First-principles data

When an O atom (bonded to 1 In, 2 Ga and 1 Zn; 3.92 Å from the defect) at interstitial H (charge -1; as a hydroxyl; nearest metals Zn at 2.2 Å, In at 2.4 Å, In at 2.6 Å, In at 2.8 Å and Ga at 3.3 Å) in a-InGaZnO (In:Ga:Zn = 2:3:1) is calculated with r²SCAN (remark: not checked against measurements; a learned potential made the glass; metals trap two of the electrons, and in HSE06 such forms are almost never as stable as charge +1; without the cell's charged background, about 0.2 eV higher per unit of positive charge; with the core hole its sign may differ), the initial-state O 1s binding energy relative to the average for oxygen in the defect-free film is 0.18 eV and the initial-state chemical shift of the O 1s XPS binding energy from the same atom's defect-free value is 0.00 eV.
We ran r²SCAN on an O atom (bonded to 1 In, 1 Ga and 2 Zn; 2.76 Å from the defect) at an O vacancy holding two H (charge +2; as one H on metal and a hydroxyl; the missing O was bonded to 1 Ga and 3 Zn; nearest metals Ga at 1.6 Å, Zn at 2.1 Å, Zn at 2.1 Å, Zn at 2.6 Å and In at 3.4 Å) in a-InGaZnO (In:Ga:Zn = 1:3:6) (remark: not checked against measurements; a learned potential made the glass; without the cell's charged background, about 0.2 eV higher per unit of positive charge; with the core hole its sign may differ) and found that its initial-state O 1s binding energy relative to the average for oxygen in the defect-free film is 0.10 eV and its initial-state chemical shift of the O 1s XPS binding energy from the same atom's defect-free value is 0.01 eV.
We ran r²SCAN on an O atom (bonded to 3 In and 1 Ga; 3.33 Å from the defect) at interstitial H (charge -1; as H on metal; nearest metals In at 1.9 Å, In at 2.0 Å, In at 2.3 Å, Ga at 3.2 Å and In at 3.3 Å) in amorphous In-Ga oxide (In:Ga = 2:1) (remark: not checked against measurements; a learned potential made the glass; usually not the lowest form at this charge; without the cell's charged background, about 0.2 eV higher per unit of positive charge; with the core hole its sign may differ) and found that its initial-state O 1s binding energy relative to the average for oxygen in the defect-free film is 0.06 eV and its initial-state chemical shift of the O 1s XPS binding energy from the same atom's defect-free value is -0.33 eV.
We ran r²SCAN on an O atom (bonded to 1 Ga and 2 Zn; 3.78 Å from the defect) at interstitial H (charge -1; as a hydroxyl; nearest metals Ga at 2.4 Å, Zn at 2.4 Å, Zn at 2.5 Å, Ga at 3.0 Å and Ga at 3.4 Å) in amorphous Ga-Zn oxide (Ga:Zn = 2:1) (remark: not checked against measurements; a learned potential made the glass; metals trap two of the electrons; includes a lasting rearrangement of the glass; without the cell's charged background, about 0.2 eV higher per unit of positive charge; with the core hole its sign may differ) and found that its initial-state O 1s binding energy relative to the average for oxygen in the defect-free film is -0.06 eV and its initial-state chemical shift of the O 1s XPS binding energy from the same atom's defect-free value is 0.06 eV.
When an O atom (bonded to 2 In and 2 Zn; 2.60 Å from the defect) at an O vacancy holding one H (charge +1; as H on metal; the missing O was bonded to 3 In and 1 Zn; nearest metals In at 1.8 Å, In at 2.0 Å, Zn at 2.2 Å, In at 2.4 Å and In at 3.4 Å) in amorphous indium zinc oxide with an atomic In:Zn ratio of 5:1 is calculated with r²SCAN (remark: not checked against measurements; a learned potential made the glass; includes a lasting rearrangement of the glass; without the cell's charged background, about 0.2 eV higher per unit of positive charge; with the core hole its sign may differ), the initial-state O 1s binding energy relative to the average for oxygen in the defect-free film is 0.62 eV and the initial-state chemical shift of the O 1s XPS binding energy from the same atom's defect-free value is 0.14 eV.
When an O atom (bonded to 3 Ga; 2.27 Å from the defect) at an O vacancy with one H 2.9 Å away (charge -1; as H on metal; the missing O was bonded to 4 Ga; the metals nearest to the vacant site are Ga at 1.4 Å, Ga at 1.5 Å, Ga at 2.4 Å, Ga at 3.5 Å and Ga at 3.8 Å) in amorphous In-Ga oxide (In:Ga = 1:5) is calculated with r²SCAN (remark: not checked against measurements; a learned potential made the glass; metals trap two of the electrons, and in HSE06 such forms are almost never as stable as charge +1; without the cell's charged background, about 0.2 eV higher per unit of positive charge; with the core hole its sign may differ), the initial-state O 1s binding energy relative to the average for oxygen in the defect-free film is -0.18 eV and the initial-state chemical shift of the O 1s XPS binding energy from the same atom's defect-free value is -0.70 eV.
We ran r²SCAN on an O atom (neighbours Zn at 1.89 Å (which has 4 O), Zn at 1.94 Å (4 O), Zn at 1.96 Å (3 O), Zn at 2.04 Å (5 O); 2.79 Å from the defect) at interstitial H (charge -1; as H on metal; nearest metals Zn at 1.7 Å, Zn at 1.7 Å, Zn at 2.9 Å, Zn at 3.1 Å and Zn at 3.2 Å) in amorphous indium zinc oxide with an atomic In:Zn ratio of 1:5 (remark: not checked against measurements; a learned potential made the glass; usually not the lowest form at this charge; without the cell's charged background, about 0.2 eV higher per unit of positive charge; with the core hole its sign may differ) and found that its initial-state O 1s binding energy relative to the average for oxygen in the defect-free film is -0.42 eV and its initial-state chemical shift of the O 1s XPS binding energy from the same atom's defect-free value is -0.72 eV.
We ran r²SCAN on an O atom (bonded to 1 In, 1 Ga and 1 Zn; 2.95 Å from the defect) at an O vacancy holding one H (charge -1; as H on metal; the missing O was bonded to 2 Ga and 1 Zn; nearest metals Ga at 1.5 Å, Ga at 1.5 Å, Zn at 2.0 Å, Zn at 3.8 Å and In at 3.8 Å) in non-crystalline InGaZnO$_4$ (remark: not checked against measurements; a learned potential made the glass; metals trap two of the electrons, and in HSE06 such forms are almost never as stable as charge +1; without the cell's charged background, about 0.2 eV higher per unit of positive charge; with the core hole its sign may differ) and found that its initial-state O 1s binding energy relative to the average for oxygen in the defect-free film is -0.32 eV and its initial-state chemical shift of the O 1s XPS binding energy from the same atom's defect-free value is -0.14 eV.